Simulation summary

Compound	Symmetry	System	Method	Result
bunsenite (nickelous oxide)	-	(100) slab, slab: large	the study of adsorption in HSE06 (starting from r2SCAN's structures)	adsorption energy E_ads of OH calculated with the HSE06 hybrid functional 1.939 eV
(001) orthorhombic barium metagermanate surface	-	-	the study of adsorption in HSE06 (starting from r2SCAN's structures)	adsorption energy E_ads of OH calculated with the HSE06 hybrid functional 2.20 eV
(001) AsCuGeZr surface	P4/nmm, no. 129	-	the study of adsorption in HSE06 (starting from r2SCAN's structures)	adsorption energy E_ads of OH calculated with the HSE06 hybrid functional -0.107 eV
Pr2NbSbO8	I-4m2	(100) surface	the study of adsorption in HSE06 (starting from r2SCAN's structures)	adsorption energy E_ads of OH calculated with the HSE06 hybrid functional 2.20 eV
potassium tetratitanate (K2Ti4O9)	C2/m, no. 12	(001) slab	the study of adsorption in HSE06 (starting from r2SCAN's structures)	adsorption energy E_ads of OH calculated with the HSE06 hybrid functional 2.04 eV
(11-1) La2O4 surface	C2/m, no. 12	-	the study of adsorption in HSE06 (starting from r2SCAN's structures)	adsorption energy E_ads of OH calculated with the HSE06 hybrid functional 1.45 eV
(110) O7Si2Ti2 surface	C2/m, no. 12	-	the study of adsorption in HSE06 (starting from r2SCAN's structures)	adsorption energy E_ads of OH calculated with the HSE06 hybrid functional -0.49 eV
niobium(II) oxide (NbO)	Pm-3m, no. 221	(100) slab, slab: large	the study of adsorption in HSE06 (starting from r2SCAN's structures)	adsorption energy E_ads of OH calculated with the HSE06 hybrid functional -1.46 eV
(100) cubic spinel zinc indate surface	-	-	the study of adsorption in HSE06 (starting from r2SCAN's structures)	adsorption energy E_ads of OH calculated with the HSE06 hybrid functional 1.71 eV
(001) BaO8V3 surface	P2_1/m, no. 11	slab: large	the study of adsorption in HSE06 (starting from r2SCAN's structures)	adsorption energy E_ads of OH calculated with the HSE06 hybrid functional 1.82 eV
Y2Ge2O7	C2/m	(110) surface	the study of adsorption in HSE06 (starting from r2SCAN's structures)	adsorption energy E_ads of OH calculated with the HSE06 hybrid functional 2.01 eV
La2FeGaO6	P21/c	(001) surface, slab: large	the study of adsorption in HSE06 (starting from r2SCAN's structures)	adsorption energy E_ads of OH calculated with the HSE06 hybrid functional 0.436 eV
ZnMnGeO4	Pnma	(100) surface, slab: large	the study of adsorption in HSE06 (starting from r2SCAN's structures)	adsorption energy E_ads of OH calculated with the HSE06 hybrid functional 0.47 eV
(010) LiO8U3 surface	Amm2, no. 38	-	the study of adsorption in HSE06 (starting from r2SCAN's structures)	adsorption energy E_ads of OH calculated with the HSE06 hybrid functional -0.32 eV
(111) LaO6Y3 surface	Ia-3, no. 206	-	the study of adsorption in HSE06 (starting from r2SCAN's structures)	adsorption energy E_ads of OH calculated with the HSE06 hybrid functional 1.17 eV
(110) thortveitite-type magnesium diarsenate surface	C2/m, no. 12	-	the study of adsorption in HSE06 (starting from r2SCAN's structures)	adsorption energy E_ads of OH calculated with the HSE06 hybrid functional 2.31 eV
terbium orthotantalate (TbTaO4)	C2/c, no. 15	(010) slab	the study of adsorption in HSE06 (starting from r2SCAN's structures)	adsorption energy E_ads of OH calculated with the HSE06 hybrid functional 2.25 eV
(001) CdRe2Ti3 surface	P4/mmm, no. 123	-	the study of adsorption in HSE06 (starting from r2SCAN's structures)	adsorption energy E_ads of OH calculated with the HSE06 hybrid functional -1.50 eV; adsorption energy E_ads of Cl at the HSE06 level -2.11 eV; ΔE_ads(Cl) − ΔE_ads(OH) (HSE06) -0.614 eV
(110) CdCu2O4 surface	I4_1/a, no. 88	slab: large	the study of adsorption in HSE06 (starting from r2SCAN's structures)	adsorption energy E_ads of OH calculated with the HSE06 hybrid functional 0.87 eV
(121) orthorhombic perovskite lanthanum orthochromite surface	-	-	the study of adsorption in HSE06 (starting from r2SCAN's structures)	adsorption energy E_ads of OH calculated with the HSE06 hybrid functional -0.04 eV
indium orthoniobate (InNbO4)	C2/m, no. 12	(001) slab	the study of adsorption in HSE06 (starting from r2SCAN's structures)	adsorption energy E_ads of OH calculated with the HSE06 hybrid functional 2.37 eV
vanadium(II) oxide (VO)	Pmmn, no. 59	(010) slab	the study of adsorption in HSE06 (starting from r2SCAN's structures)	adsorption energy E_ads of OH calculated with the HSE06 hybrid functional -1.00 eV
Ca2Ni3O8	C2/m	(100) surface, slab: large	the study of adsorption in HSE06 (starting from r2SCAN's structures)	adsorption energy E_ads of OH calculated with the HSE06 hybrid functional 1.28 eV
BaZn2O3	Cmc21	(110) surface, slab: large	the study of adsorption in HSE06 (starting from r2SCAN's structures)	adsorption energy E_ads of OH calculated with the HSE06 hybrid functional 1.41 eV
(010) BiNi2Y2 surface	Cmmm, no. 65	-	the study of adsorption in HSE06 (starting from r2SCAN's structures)	adsorption energy E_ads of OH calculated with the HSE06 hybrid functional -1.37 eV; adsorption energy E_ads of Cl at the HSE06 level -1.79 eV; ΔE_ads(Cl) − ΔE_ads(OH) (HSE06) -0.419 eV
(001) O8Ta2Zn3 surface	C2/c, no. 15	slab: large	the study of adsorption in HSE06 (starting from r2SCAN's structures)	adsorption energy E_ads of OH calculated with the HSE06 hybrid functional 1.83 eV
NiFe2O4	P4122	(001) surface, slab: large	the study of adsorption in HSE06 (starting from r2SCAN's structures)	adsorption energy E_ads of OH calculated with the HSE06 hybrid functional 0.027 eV
LiTi2S4	C2/m	(100) surface	the study of adsorption in HSE06 (starting from r2SCAN's structures)	adsorption energy E_ads of OH calculated with the HSE06 hybrid functional 1.26 eV; adsorption energy E_ads of Cl at the HSE06 level 0.07 eV; ΔE_ads(Cl) − ΔE_ads(OH) (HSE06) -1.185 eV
(212) Hf7N8 surface	P-1, no. 2	-	the study of adsorption in HSE06 (starting from r2SCAN's structures)	adsorption energy E_ads of OH calculated with the HSE06 hybrid functional -1.68 eV
(001) Na2O10Sm2Ti3 surface	I4/mmm, no. 139	-	the study of adsorption in HSE06 (starting from r2SCAN's structures)	adsorption energy E_ads of OH calculated with the HSE06 hybrid functional 2.35 eV
(001) Ba2O4V surface	P2_1/c, no. 14	-	the study of adsorption in HSE06 (starting from r2SCAN's structures)	adsorption energy E_ads of OH calculated with the HSE06 hybrid functional -1.18 eV
delafossite CuAlO2	R-3m	(01-12) surface	the study of adsorption in HSE06 (starting from r2SCAN's structures)	adsorption energy E_ads of OH calculated with the HSE06 hybrid functional 0.91 eV